Computed values

| Crystal | Case | Functional | Remark | Result |
|---|---|---|---|---|
| reaction Zr(N(CH3)2)3(Cp)* → Zr(N(CH3)2)2(Cp)* + N(CH3)2* on Si-terminated ZrSi2(021) (axes c < a < b) | - | RPBE//rev-vdW-DF2 | this method puts whole depositions too far uphill | reaction energy (each species adsorbed separately) -0.93 eV |
| I-terminated Ge(100)-(2×1), one I per dimer atom | etch step (*Ge)2(*GeI)GeI + I(g) → (*Ge)2GeI2 + *GeI• (I• breaking the Ge-Ge dimer bond), 1.28 nm² cell | RPBE//r2SCAN+rVV10 | not checked against measurements; a ligand bridges two atoms, which the equation doesn't show; other bonds change too; the product isn't quite the equation's; without the halogen atom's spin-orbit coupling | reaction energy (from the separated reactants to the product) 0.32 eV |
| non-crystalline TeO2 | reaction Te-O + NH3 → Te-NH2 + H-O of one molecule with one Te-O bond, at one 1.84 Å bond picked for a low transition state, with the attacked Te bonded to 4 O, and the leaving O to 1 Te | PBE0-D3(BJ) on r2SCAN+rVV10 geometries | the same calculation in r2SCAN+rVV10 missed its lab check on reaction energies; a learned potential made the glass; the attacked bond doesn't fully break | reaction energy (from the free gas and the empty glass, negative if favourable) 0.31 eV |
| reaction Al(N(CH3)2)2I* → Al(N(CH3)2)I* + N(CH3)2* on Al-terminated D023-ZrAl3(110) | - | optB88-vdW//rev-vdW-DF2 | this method puts whole depositions too far uphill | reaction energy (each species adsorbed separately) -0.34 eV |
| cyclo[C(CHCH2)CHCHCHCH]* + O* → cyclo[C(CHCH)CHCHCHCH]* + OH* on Rh(100) | - | RPBE//rev-vdW-DF2 | not checked against measurements | reaction energy (each species adsorbed separately) -0.02 eV |
| non-crystalline MgSiO3 | reaction Mg-O + NH3 → Mg-NH2 + H-O of one molecule with one Mg-O bond, at one 1.91 Å bond picked for a low transition state, with the attacked Mg bonded to 5 O, and the leaving O to 1 Si and 2 Mg at angles of 88° and 170° to the bond | r2SCAN on r2SCAN+rVV10 geometries | the same calculation in r2SCAN+rVV10 missed its lab check on reaction energies; a learned potential made the glass; other bonds change too; the search is unsure in glasses with a metal; the attacked bond doesn't fully break | reaction energy (from the free gas and the empty glass, negative if favourable) -0.02 eV |
| amorphous SiOₓ with x = 1.5 (modelled as Si44O66) | reaction Si-O + H2 → Si-H + H-O of one molecule with one Si-O bond, lowest found in a search over such bonds | PBE0-D3(BJ) on r2SCAN+rVV10 geometries | the same calculation in r2SCAN+rVV10 missed its lab check on reaction energies; the glass is a bond-switching model | reaction energy (from the free gas and the empty glass, negative if favourable) 0.52 eV |
| bare Ta(110) | reaction MoCl4* → MoCl3* + Cl* (further dissociation; following MoCl5 → MoCl4* + Cl*; the grafted Mo is bonded to four Ta of the surface), 1.23 nm² cell | RPBE//r2SCAN+rVV10 | not checked against measurements; other bonds change too; the starting surface has a lower form | reaction energy -0.40 eV |
| reaction Ru(chd)(CO)3* + O* → Ru(CO)3* + cyclo[CH(O)CH2CH2CHCHCH]* on Ru(10-15) | chd: 1,3-cyclohexadiene | RPBE//rev-vdW-DF2 | this method puts whole depositions too far uphill | reaction energy (each species adsorbed separately) 0.22 eV |
| the reaction CH3CH2CH2CH* → CH3CH2CH2C* + H* on Al-terminated Ni2Al3(10-11) | - | RPBE//rev-vdW-DF2 | not checked against measurements | reaction energy (each species adsorbed separately) -0.26 eV |
| adsorbate-free In0.5Ga0.5As(110) | etch step (*AsH)(*Cl)GaCl2 → the surface without it + GaCl3(g) (GaCl3 leaving; once the site has reacted with 3 HCl), 1.46 nm² cell | RPBE//r2SCAN+rVV10 | not checked against measurements; the alloy is an ordered stand-in | reaction energy (to the separated products) 0.51 eV |
| reaction between surface-bound Ta(CH3O)5 and one hydrogen adatom to give Ta(CH3O)4 and CH3OH, both adsorbed, on the N-terminated (10-11) face of epsilon-phase TaN | - | RPBE//rev-vdW-DF2 | this method puts whole depositions too far uphill | reaction energy (each species adsorbed separately) 0.36 eV |